Calculated properties

[one-shot HSE06 on r²SCAN+rVV10 orbitals and geometries] free-standing (101) slab of tetragonal (P42/nmc) ZrO2 with 3 cation layers, indexed in a 3.6 × 3.6 × 5.2 Å basis, double-sided H2O adsorption, 4 per side per 45 Å² cell (remark: not checked against measurements; sensitive to the arrangement of H): ionisation energy minus that of the adsorbate-free film (taken from the bulk valence band edge, mean of both sides) = -1.68 eV